Computed values

Task: estimate the r²SCAN result for K1 La1 Mn2 O6 (P4/mmm).
Answer: enthalpy of formation -2.48 eV/atom

Q: What does r²SCAN+rVV10 give for ZnMn4S5 (R3m)?
A: The enthalpy of formation is -1.07 eV/atom.

Q: What does r²SCANh give for RbKNb2O6 (Cm)?
A: The enthalpy of formation is -2.74 eV/atom.

Task: estimate the DD-r²SCANH with spin-orbit coupling result for F5 Th1 Tl1 (P-1).
Answer: calculated Eg 7.17 eV

Q: What does r²SCAN+rVV10 give for CsCuO2 (Cmcm)?
A: The mass density is 4.44 g/cm³, the formation energy ΔEcp relative to the most competing phases is -57 meV per atom and the cohesive energy Ec is 3.82 eV/atom.

Task: estimate the r²SCAN+U result for Cr1 O2 Sr1 (Cmcm).
Answer: largest atomic magnetic moment 2.84 μ_B, saturation magnetic polarisation Js 0.00 T and E(lowest non-FM order) − E(FM) -196 meV per magnetic atom

Task: estimate the r²SCAN result for La1 Pb1 Pd1 (P-62m).
Answer: enthalpy of formation -0.86 eV/atom

Q: What does r²SCAN give for Br6 Cs2 Re1 (Fm-3m)?
A: The calculated Eg is 1.82 eV.